fluorinated monoclinic HfO₂(001) surface with 7.6 bridging F atoms per nm², surface Hf atom (bonded to 4 O and 2 F, and to F of the adsorbate; 1.1 Å below the adsorbate-free surface's top heavy atom) beside intact adsorbed CF4, at a coverage of 0.95/nm² / HSE06 ΔSCF on r²SCAN+rVV10 geometries (remark: its lab check passed, but had no case like this; one of several forms of this termination; the surface is metastable, as it has a lower form; less sure for a transition metal in a compound) / Hf 4f7/2 binding energy shift relative to the substrate peak: 0.24 eV
ZrSi2 (Cmcm), Ir migration by the vacancy mechanism, on Si's site, paired with a vacancy of Si, axes c < a < b / RPBE on r²SCAN geometries (remark: not checked against measurements) / solute–vacancy binding energy (positive = attractive): -0.22 eV
non-crystalline Si₄O₅N₂, reaction Si-N + HCl → Si-Cl + H-N of one molecule with one Si-N bond, one bond selected for low E_TS, r = 1.62 Å, CN(attacked Si) = 4 N, CN(leaving N) = 2 Si, θ(Si–N–Si) = 142° / rev-vdW-DF2 on r²SCAN+rVV10 geometries (remark: barely checked against measurements; a learned potential made the glass; probably about 0.2 eV too low, to judge by coupled cluster on molecules; next to no barrier is left with zero-point energy; the attacked bond doesn't fully break) / barrier height from the molecule's lowest-energy configuration adjacent to the bond: 0.07 eV
perovskite BaTiO3 with 1 La for Ba and 1 K for Ba in 8 formula units, lowest arrangement found, stress-free, space group Cm / r²SCAN+rVV10 (remark: not checked against measurements) / CN_eff(K): 11.8 / maximum deviation of potassium from its ideal crystallographic position: 0.09 Å / mean lanthanum–ligand distance: 2.713 Å / min. La bond length: 2.597 Å / CN_eff(La): 11.5 / maximum deviation of lanthanum from its ideal crystallographic position: 0.15 Å
CH₃OH* → CH₃O* + H* on Mo(110) precovered with 12.5 CO/nm², surface cell area 1.12 nm² / RPBE//rev-vdW-DF2 (remark: any barrier to entering the layer is left out) / transition-state energy referenced to the vapor-phase reactant: 1.73 eV
amorphous ternary oxide containing gallium and zinc in a mole ratio of 1 to 5, Zn atom (bonded to 4 O; 2.89 Å from the defect) at interstitial H (charge -1; as a hydroxyl; nearest metals Ga at 2.2 Å, Ga at 2.5 Å, Zn at 2.6 Å, Zn at 2.6 Å and Zn at 2.9 Å) / HSE06 on r²SCAN geometries (remark: such values missed their lab check; a learned potential made the glass; it may ionize in a larger cell; metals trap two of the electrons, and in HSE06 such forms are almost never as stable as charge +1) / zinc-67 quadrupolar coupling C_Q: -21.6 MHz
clean monoclinic ZrO₂(1̄11) surface, F atom (bonded to N; one of 3 alike) of intact adsorbed NF3, at a coverage of 0.75/nm² / r²SCAN+rVV10 (remark: at best metastable, as a reacted form is lower) / length of the F–N bond: 1.38 Å / vertical position with respect to the top non-H surface atom prior to adsorption: 1.7 Å
amorphous ternary oxide containing indium and zinc in a mole ratio of 2 to 1, In atom (bonded to 5 O at 2.06 to 2.17 Å), defect-free quenched configuration #4 / r²SCAN with semicore states (remark: such values missed their lab check, which had only other elements; a learned potential made the glass) / ¹¹⁵In NQCC (C_Q): -154 MHz